cubic MoAl (Fd-3m, #227) | TM (remark: doubtful) | mean Fermi velocity: 4.427 10⁵ m/s
tetragonal TiPtNiZn (I-4m2, #119) | GGA-PBEsol | mean Fermi velocity: 1.542 10⁵ m/s | shear modulus (Hill average): 66.38 GPa | Young's modulus (Hill average): 179.1 GPa | elastic constant C11: 227.9 GPa | elastic constant C12: 185.5 GPa | elastic constant C13: 167.9 GPa
tetragonal Mg2PdBi (P4/mmm, #123) | r²SCAN (remark: doubtful) | mean Fermi velocity: 8.742 10⁵ m/s
trigonal AISe (P3m1, #156) | LDA (remark: doubtful) | mean Fermi velocity: 2.729 10⁵ m/s
orthorhombic LaYNiCu (Amm2, #38) | GGA-PBEsol (remark: doubtful) | mean Fermi velocity: 2.998 10⁵ m/s
Ti3In (Pm-3m) | r2SCAN+SOC (remark: doubtful) | mean Fermi velocity: 2.037 10⁵ m/s
cubic TiTaMoCo (F-43m, #216) | r²SCAN | mean Fermi velocity: 3.091 10⁵ m/s